{"compound": "Cu₂ZnSiS₂Se₂", "space_group": "Fmm2, no. 42", "method": "DFT (PBEsol)", "mean electron mass [electron masses]": 0.14}